First-principles data

Within LC-ωPBE-D3(BJ)/SMD//B3LYP-D4, the cleavage of the Si–Cl bond in the Si(SiH3)3–Cl cluster model of halogen-etched silicon by OH⁻ in aqueous solution (microsolvated by 3 additional H2O, c(etchant) = 1 mol/L, direct path without an adduct) (remark: this method missed its lab check) is found to have a Gibbs energy barrier at 25 °C (largest rise from the reactants or any minimum reached first) of 39.1 kJ/mol and a log10 of the Eyring rate per bond in s⁻¹ (25 °C, 1 mol/L of etchant) of 5.9.

Within r2SCAN+rVV10, the band of the antisymmetric deformation of CH3 bonded to Ga (2 modes per cell) at the reacting site after the step GaMe3 → GaMe2* + Me* on bare Mo(110) (1.1 nm² cell) (remark: such values missed their lab check in r2SCAN+rVV10; the product may have lower forms) is found to have a harmonic wavenumber of the band's lowest mode of 1427 cm-1 and a harmonic wavenumber of the band's highest mode of 1441 cm-1.

Within PBEsol ΔSCF on r2SCAN+rVV10 geometries, a Cl atom (bonded to Si; accepting 2 H bonds from O) of intact adsorbed Si2Cl6 on (0001) surface of β-Si3N4 with OH and NH coverages of 6.0 and 6.0 nm⁻² (surface coverage 0.67 nm⁻²) (remark: its lab check passed, but had no case like this; the surface is metastable, as it has a lower form; partly dissociated, with a bond stretched by over 18%; a bond of the surface opens) is found to have a core-level Cl 2p3/2 binding energy (from the vacuum level of the adsorbate-free surface, calibrated to one measured line) of 203.85 eV.

An O atom (bonded to 3 In and 1 Zn at 2.01 to 2.27 Å) in amorphous multicomponent oxide with In, Ga and Zn cations in a mole ratio of 5:1:3 (pristine, quenched model 6) was studied in r²SCAN (remark: such values missed their lab check; a learned potential made the glass), where its quadrupole coupling C_Q of ¹⁷O equals -2.77 MHz and its field-gradient asymmetry η equals 0.74.

The reaction HfH* + F* + SiH4(g) → HfH2* + SiH3F(g) at a top Hf atom (originally bonded to 6 F; already out on the surface, 6.3 Å from its lattice site) on fluorinated (-111) facet of m-HfO2 carrying 18.3 F per square nanometre (reconstructed surface, 1.31 nm² cell) was studied in RPBE//r2SCAN+rVV10 (remark: not checked against measurements; includes a rearrangement of the surface; the surface has many rebuilt forms, and lower ones may exist; the surface is metastable, as it has a lower form), where its reaction energy of the ligand's uptake equals 1.39 eV.

Within HSE06 on r2SCAN geometries, an O atom (bonded to 4 In; 3.60 Å from the defect) at an O vacancy (charge 0; the missing O was bonded to 2 In and 1 Zn; nearest metals In at 1.2 Å, In at 2.1 Å, Zn at 2.2 Å, Zn at 3.1 Å and In at 3.4 Å) in amorphous In-Zn-O with In:Zn = 5:1 (remark: such values missed their lab check; a learned potential made the glass) is found to have a quadrupole coupling C_Q of ¹⁷O of 3.56 MHz.

An N atom (bonded to 1 Si at 1.88 Å and 3 Ga at 1.91 to 1.97 Å; bonded to the added Si; 1.5 Å into the GaN from the interface at the Ga face (0001) of GaN) at a Ga dangling bond (backed by three N) with Si in place of the Ga (charge 0; 0.6 Å into the GaN from the interface at the Ga face (0001) of GaN) in a stack of SiO2 on the polar faces of GaN was studied in r2SCAN ΔSCF on HSE06 geometries (remark: atoms' shifts narrowly missed their lab check; one small model of the interface), where its core-level N 1s binding-energy shift (relative to the mean line inside the GaN without the defect) equals -0.27 eV.

Within HSE06 ΔSCF on r2SCAN geometries, a Sc dopant on a Mg site in magnesium oxide (MgO) (Fm-3m) (charge +1, atom: Mg with 6 O at 2.07 to 2.14 Å, 3.0 Å from the defect) (remark: such values missed their lab check, which had only other elements; the frozen core may make Mg's shifts 10 to 20% too large) is found to have a core-level Mg 2p binding-energy shift (relative to the perfect crystal) of 0.45 eV.

The reaction H2O → OH* + H* (dissociative adsorption) on bare wurtzite ZnO(10-10) (1.34 nm² supercell) was studied in r2SCAN+rVV10, where its highest occupied level of the slab (before the step, relative to vacuum) equals -5.91 eV, its lowest unoccupied level of the slab (before the step, relative to vacuum) equals -4.68 eV and its change in the cell's outward dipole (at the transition state, from the surface before the step) equals 0.07 e Å.

Within HSE06 ΔSCF on r2SCAN+rVV10 geometries, an O atom (in O2; bonded to O, and to Si of the surface) of reacted O3 (split into O2 (on Si) and H2NO (with NH2 from the slab, with no bond to the surface)) on amorphous Si2N2O slab with 1.7 NH2/nm², 3.4 OH/nm² and 3.4 NH/nm² on its surface (surface coverage 0.85 nm⁻²) (remark: not checked against measurements; one small patch, and a learned potential made the glass; the surface is metastable, as it has a lower form; other products may be lower) is found to have a core-level O 1s binding-energy shift (relative to O bonded to O in gaseous O3) of -3.81 eV.

Within DD-PBE0 on HSE06 geometries, Mn on Ga's site next to interstitial H in wurtzite GaN (P63mc) (charge +1, spin 2, about Cs symmetry, nucleus: H with 1 N at 1.01 Å and 1 Mn at 1.94 Å, part of the defect, 1.94 Å from the atom with the most spin) is found to have an isotropic ¹H hyperfine coupling a of -5.61 MHz, an axial ¹H hyperfine coupling b (A∥ = a + 2b) of 13.1 MHz and a net spin on the atom (in its Voronoi cell) of 0.086 electrons.

A vacancy–Y defect pair (V_O–Y_Al) in alpha-Al2O3 (μ_tot(q = +2) = 0 μB, μ_tot(q = +1) = 1 μB, q = +1 in a metastable atomic configuration) was studied in DD-r2SCAN, where its transition level above valence band (+2/+1) equals 4.75 eV and its transition level below conduction band (+2/+1) equals 5.40 eV.

A vacancy–Al defect pair (V_O–Al_Hf) in ferroelectric orthorhombic HfO2 (charge 0, spin 1/2, on the O site with 4 Hf at a mean 2.18 Å, about C1 symmetry, nucleus: Hf with 6 O at 2.03 to 2.25 Å, 3.42 Å from the atom with the most spin) was studied in PBEsol on HSE06 geometries (remark: the electron may be partly the host's own), where its net spin on the atom (in its Voronoi cell) equals 0.143 electrons.

A Cr dopant on a Ge site in zinc blende Ge0.5Si0.5 (modeled as ordered, net defect charge -1 e, 2S = 3, defects at 1 × 10²⁶ m⁻³, scattering by free carriers omitted) was studied in HSE06 (partly with r2SCAN force constants) + T-matrix and Boltzmann transport (remark: the same calculation in r2SCAN missed its lab check on dopants that give free carriers; leaves out scattering by the defect's spin or reorientation; rough, as its electronic state depends on the k-points; the real, disordered material conducts heat much less well; rough, as an atom is too loosely held to be harmonic), where its lattice thermal conductivity at 300 K (with only the defect's mass change) equals 118 W/(m K) and its lattice thermal conductivity at 300 K (with only the defect's force-constant change) equals 23.7 W/(m K).

the reaction Si2H6* → 2 SiH3* on Ni/Si-terminated NiSi(111) precovered with 1.3 iPr-amd per nm² (1.54 nm² cell, iPr-amd: N,N'-diisopropylacetamidinate) was studied in harmonic transition-state theory on r2SCAN+rVV10//rev-vdW-DF2 (remark: the same calculation in rev-vdW-DF2 missed its lab check on clean surfaces' barriers; an adsorbed state may be short-lived), where its log10 of the forward rate constant in s⁻¹ (200 °C) equals 7.0, its log10 of the forward rate constant in s⁻¹ (300 °C) equals 7.6 and its log10 of the forward rate constant in s⁻¹ (400 °C) equals 8.0.

an O vacancy with added SH near the interface of amorphous SiO2 on amorphous InGaZnO4 (in the amorphous InGaZnO4, 0.8 Å away from interface 1) was studied in r²SCAN (remark: one site in one model; a lower structure may be missing; the passivant doesn't stay bonded at the defect; includes a wider rearrangement of the stack; an unsure charge correction; not checked against measurements), where its binding energy (positive if bound) relative to a free SH radical (Fermi level at the VBM of amorphous InGaZnO4) equals 6.23 eV and its binding energy (positive if bound) relative to a free SH radical (Fermi level at mid-gap of amorphous InGaZnO4) equals 3.48 eV.

One impact of a neutral 25 eV Ar atom on initially bare TiN(100), after 11.2 exchanges per nm² of N for 2 O (incident along the normal, on a line that passes 1.72 Å from O 0.4 Å above the top and 1.61 Å from O 0.2 Å above the top, slab at 0 K, depths below the host's highest atom, negative above it) was studied in r2SCAN molecular dynamics (remark: one trajectory, not a mean), where its gain in potential energy (at 193.7 fs) equals 7.97 eV and its gain in potential energy (at 319.1 fs) equals 5.70 eV.

A Zn atom (bonded to 4 O; 3.15 Å from the defect) at interstitial H (charge -1; as H on metal; nearest metals Zn at 1.7 Å, Ga at 1.8 Å, Zn at 3.1 Å, Zn at 3.2 Å and Ga at 3.2 Å) in amorphous Ga-Zn-O with Ga:Zn = 1:1 was studied in r²SCAN (remark: such values missed their lab check; a learned potential made the glass; usually not the lowest form at this charge; the sign means little, as η is near 1), where its quadrupole coupling C_Q of ⁶⁷Zn equals 24.8 MHz and its field-gradient asymmetry η equals 0.91.

Within r²SCAN, the (111) surface of Ga2O3 (C2/m) (β-gallia-type structure, axes b < c < a, β = 104°, 17.9 Å slab, relaxed in the 1×1 cell, cut between atomic planes 1.16 Å apart, with O outermost on both sides, on one of the slab's two faces, for the outermost O atom) (remark: a lower structure may be missing) is found to have a shortest O-Ga distance (the lower of its 2 distinct values) of 1.796 Å and a shortest O-Ga distance (the higher of its 2 distinct values) of 1.806 Å.

Within B3LYP-D4/C-PCM with no outer waters, TeO2(C2H4NO2)2(OH)⁻ (aq) (distorted octahedral, singlet, ligand bound by 2 amine N and 1 carboxyl O; ligand, in any protonation state: glycinate) is found to have a O-H bond length of the most positive H of 0.975 Å, a zero-point energy of 419.5 kJ/mol and a coordination number of Te of 6.

the gas-phase reaction Ru(C6H6) + Si(OH)(NH2)3 → RuH(OSi(NH2)3)(C6H6) (second reactant: a molecular model of a silanol on nitride; surface modeled: silicon nitride) was studied in PBE0-D3(BJ)//ωB97X-D3(BJ) (ωB97X-V for some structures) (remark: not checked against measurements; the new group bends back onto the metal, which a surface may not allow), where its reaction enthalpy at 298 K equals -217.7 kJ/mol.

Interstitial He in Ti (P63/mmc) (under 1 bar of He, if no compound forms) was studied in r2SCAN+rVV10 on rescaled r2SCAN geometries (remark: not checked against measurements), where its log10 of the solubility in He atoms per host atom (100 °C) equals -45.4, its log10 of the solubility in He atoms per host atom (400 °C) equals -28.0 and its log10 of the solubility in He atoms per host atom (800 °C) equals -19.8.

the reaction (CH3)3CNH2* → CH3C(CH2)(CH3)NH2* + H* on Ru(0001) precovered with 7.9 CO per nm² (1.02 nm² cell) was studied in rev-vdW-DF2, where its C-H distance in the transition state (breaking bond) equals 1.60 Å, its magnitude of the transition state's imaginary frequency (rigid slab) equals 941 cm-1, its net Bader charge on the adsorbate in the transition state equals 0.14 e and its zero-point correction to the forward barrier equals -0.15 eV.

Within r2SCAN+rVV10, the reaction O(surface) + Br2(g) → 2 Br(surface) + 1/2 O2(g) on initially bare C-type (bixbyite) Y2O3(111) after 2-for-1 substitution of Br for O at 6.2 O sites per square nanometer (1.94 nm² surface cell) (remark: not checked against measurements; a rebuilt layer, which a real surface needn't reach) is found to have a mean reaction energy (from zero up to this coverage) of -0.68 eV.

Within RPBE//r2SCAN+rVV10, the initially bare rutile SnO2(110) surface at HF coverage of 4.7 nm⁻² (1.29 nm² surface cell) (remark: sensitive to the slab's thickness) is found to have a shift of the vacuum level from the unmodified surface (against the potential deep in the slab) of 0.32 eV.

Within r²SCAN, a single interstitial Re atom in a-Ir45Ta55 (relaxed from the largest voids, site-averaged) (remark: a learned potential made the glass) is found to have a Bader charge of Re (at the easiest hop's saddle) of -0.57 e, a Bader volume of Re (at the easiest hop's saddle) of 17.9 Å³, a magnetic moment of Re (at the easiest hop's saddle) of 0 μB and a distance from Re to its nearest atom (at the easiest hop's saddle) of 2.49 Å.

Within r²SCAN, near-interface O vacancy in SiO2/Si(110) (d = 5.1 Å into a-SiO2 from interface 1, 2 Si nearest neighbors, EF − EV(Si) = 0, O2-molecule chemical potential) (remark: one site in one model; not checked against measurements) is found to have a formation energy (charge 0) of 5.60 eV.

A N–Cd defect pair (N_P–Cd_In) in zinc blende InP (F-43m) (charge -1, atom: Cd with 1 N at 2.30 Å and 3 P at 2.59 Å, part of the defect) was studied in r²SCAN, where its Bader charge of Cd (ground state) equals 0.73 e.

the gas-phase protolysis Ta(CH3O)5 + HI → Ta(CH3O)4I + CH3OH was studied in transition-state theory with Eckart tunneling on ωB97M-V//ωB97X-D3(BJ) (remark: this method missed its lab check on rates; a lower saddle may exist; overstated, as the saddle lies below the reactants), where its log10 of the reaction probability per collision (100 °C, high-pressure limit) equals -2.6, its log10 of the reaction probability per collision (200 °C, high-pressure limit) equals -3.1, its log10 of the reaction probability per collision (300 °C, high-pressure limit) equals -3.4 and its log10 of the reaction probability per collision (400 °C, high-pressure limit) equals -3.6.

Within PBE0-D3(BJ)//ωB97X-D3(BJ), the product complex of the gas-phase protolysis Sc(Me-amd)3 + H2O2 → Sc(Me-amd)2(OOH) + HMe-amd (singlet; HMe-amd: N,N'-dimethylacetamidine, Me-amd: N,N'-dimethylacetamidinate) (remark: not checked against measurements) is found to have an enthalpy at 298 K relative to the separated reactants of -112.7 kJ/mol.

Within HSE, a Te–Sn defect pair (Te_Si–Sn_Si) in diamond cubic Si (ground-state configuration in each charge state) is found to have a lowest principal value of the elastic dipole (positive if it expands the crystal) (charge 0) of 8.2 eV, a middle principal value of the elastic dipole (positive if it expands the crystal) (charge 0) of 15.4 eV and a highest principal value of the elastic dipole (positive if it expands the crystal) (charge 0) of 15.4 eV.

An In atom (bonded to 5 O; 2.91 Å from the defect) at interstitial H (charge -1; as H on metal; nearest metals Ga at 1.7 Å, In at 1.9 Å, In at 2.9 Å, In at 3.2 Å and Ga at 3.6 Å) in amorphous In-Ga-O with In:Ga = 2:1 was studied in r²SCAN (remark: such values missed their lab check, which had only other elements; a learned potential made the glass; usually not the lowest form at this charge), where its quadrupole coupling C_Q of ¹¹⁵In equals 155 MHz and its field-gradient asymmetry η equals 0.70.